DFT results

With r²SCAN, we obtain for Sr-site Ta in cubic perovskite strontium metasilicate (1/7 substitution) (remark: doubtful: the moment doesn't fit the electron count, so bands are partly filled on this k-mesh) a net spin magnetic moment per cell of 1.835 μB and a largest single-site spin moment (m_max) of 1.279 μB.

Calculations on a neutral N vacancy (site 2 of 5) in Sr3Ga3N5 (P-1) (44-atom cell) with HSE yield a calculated largest spacing between adjacent energy levels near the Fermi level of 1.216 eV, a calculated HOMO-LUMO gap of 0.680 eV, a net spin magnetic moment per cell of 1 μB and a largest single-site spin moment (m_max) of 0.079 μB.

With r²SCAN, we obtain for a neutral Cr-on-Mn antisite defect in Ga2MnCr3 (P4mm, tetragonal) (24-atom host supercell) a D(E) averaged from about 0.4 eV below to about 0.4 eV above E_F of 0.715 states/eV per atom.

Calculations on YK2CsI6 (R3, rhombohedral) with HSE yield a lattice constant a of 8.806 Å and a cell length c of 23.39 Å.

With HSE, we obtain for BaCa2MgSn2O8 (P-3) an effective mass of electrons of 0.39 mₑ.

Calculations on SnCu2Ca2 (C2/c, monoclinic) with GGA-PBEsol yield a ΔE_f of -0.38 eV atom⁻¹.

Calculations on Cu-site Ag in CuCo2Ru (P4/mmm, tetragonal) (1/8 substitution) with GGA-PBEsol yield a substitution energy of 1.02 eV.

With HSE, we obtain for the (010) face of SnAu2SrSe4 (I222, orthorhombic) (thickness t = 7.9 Å) a calculated band gap of 2.07 eV.

Calculations on Au-site Cd (site 1 of 3) in Au5Ni3 (Cmmm, orthorhombic) (1/20 substitution) with GAM (remark: doubtful: it includes the strain energy of another functional's geometry) yield a substitution energy of -0.50 eV.

With GGA-PBEsol, we obtain for the (001) face of lanthanum cobaltite (LaCoO3) (Pnma, orthorhombic) (thickness t = 10.8 Å) a magnetic moment of 0.25 μB per atom.

With optB88-vdW, we obtain for Sb-site Se in Pb2K2AsSb (P3m1, trigonal) (1/4 substitution) (remark: doubtful) a substitution energy of -0.70 eV.

Calculations on ZnCaSi2N4 (I-4, tetragonal) with GGA-PBEsol yield a G_H of 74.71 GPa, a Hill-averaged Young's modulus of 194.2 GPa, a second-order elastic constant C11 of 314.2 GPa, a second-order elastic constant C12 of 99.73 GPa, a second-order elastic constant C13 of 143.0 GPa and a second-order elastic constant C33 of 151.8 GPa.

Calculations on the (110) face of SnPdScLi (F-43m, cubic) (thickness t = 6.8 Å) with HISS+SOC (remark: doubtful) yield a WF of 2.84 eV.

With r²SCAN, we obtain for a neutral Cr-on-Hf antisite defect in Hf2Cr4Ge5 (Ibam, orthorhombic) (44-atom supercell, referenced to the pure elements) (remark: doubtful) an E_f of -0.87 eV.

With r²SCAN, we obtain for Os-site Ir in ZnOsCs2C6N6 (Fm-3m, cubic) (1/4 substitution) a lattice constant a of 10.62 Å, a mean dopant–neighbour distance over the 6 closest atoms of 2.007 Å and a ΔV/V (per-atom volumes) of -0.108 %.

Calculations on ThSi2-type yttrium disilicide with r²SCAN yield a lattice constant a of 3.960 Å and a cell length c of 14.69 Å. Experiment gives YSi2 (I41/amd) a = 4.04, c = 13.42 Å (alpha-ThSi2 type).

With SevenNet-l3i5 (machine-learned potential), we obtain for a neutral Hg-site vacancy (next to 3 S and 1 Se) in HgCdSSe (P3m1, trigonal) (36-atom supercell, referenced to the pure elements) an E_f of 1.68 eV.

Calculations on ZrPd5Ag2 (I4/mmm) with GGA-PBEsol yield a volume per atom of 15.6 Å³ per atom.

With HSE, we obtain for S-site Cl (site 5 of 5) in HgSn2Pb2S5 (Cm, monoclinic) (1/15 substitution) a calculated largest spacing between adjacent energy levels near the Fermi level of 0.755 eV and a calculated HOMO-LUMO gap of 0.000 eV.

Calculations on the (010) face of orthorhombic CoMnGe (thickness t = 3.7 Å) with r²SCAN yield a surface energy per unit area of 1.64 J/m².

Calculations on the (0001) surface of Ti3W4 (R-3m) (6.3 Å film) with r²SCAN yield a mean NN distance of 2.592 Å, a film thickness measured between the outermost atomic centers of 4.918 Å and a shortest nearest-neighbor distance of 2.459 Å.

Calculations on strontium selenate (SrSeO4) (Cmcm, orthorhombic) with HSEsol yield a calculated band gap of 5.99 eV.

With DFT-LDA, we obtain for Cu-site Ag in Cu2CaO3 (Pmmn, orthorhombic) (1/16 substitution) (remark: doubtful: it includes the strain energy of another functional's geometry) a substitution energy of 1.02 eV.

Calculations on a neutral Ba-site vacancy in Rh2BaP2 (I4/mmm, tetragonal) (25-atom host supercell) with DFT-LDA yield a D(E) averaged from about 0.4 eV below to about 0.4 eV above E_F of 0.581 states/eV per atom.

Calculations on PbHf3O7 (P21/m) with r²SCAN yield a calculated band gap of 3.55 eV.

With WC, we obtain for Sn substituting for Nb in monoclinic AlNbO4 (C2/m) (25% Sn) a calculated largest spacing between adjacent energy levels near the Fermi level of 3.180 eV and a calculated HOMO-LUMO gap of 0.277 eV.

With DD-r²SCANH, we obtain for P-site N (site 2 of 2) in Al5GaP3Sb3 (Pmm2, orthorhombic) (1/6 substitution) a calculated HOMO-LUMO gap of 0.000 eV.

With HSE, we obtain for the (001) face of Fe4ScP2 (P4_2/mnm, tetragonal) (thickness t = 5.3 Å) a D(E) averaged from about 0.2 eV below to about 0.2 eV above E_F of 0.351 states/eV per atom, a spin polarization P close to the Fermi level of -32.42 % and a largest single-site spin moment (m_max) of 2.959 μB.

Calculations on a neutral Hf-on-vanadium antisite defect in PtVHf2N (P4/mmm, tetragonal) (30-atom supercell, referenced to the pure elements) with PET-OMat-S (machine-learned potential) yield an E_f of 0.44 eV.

Calculations on a neutral Mo-site vacancy in MoWZr2C4 (P2/m, monoclinic) (32-atom supercell, referenced to the pure elements) with HSE (remark: doubtful: it includes the strain energy of another functional's geometry) yield an E_f of 4.81 eV.

Calculations on Bi substituting for Pb (site 1 of 2) in Pb3O4 (Pbam) (1 in 12) with TPSS (remark: doubtful: it includes the strain energy of another functional's geometry) yield a substitution energy of 0.02 eV.

Calculations on P-site O (site 3 of 4) in Ga2In5P4As3 (Cm, monoclinic) (1/12 substitution) with GGA-PBEsol (remark: doubtful: the moment doesn't fit the electron count, so bands are partly filled on this k-mesh) yield a calculated HOMO-LUMO gap of 0.000 eV.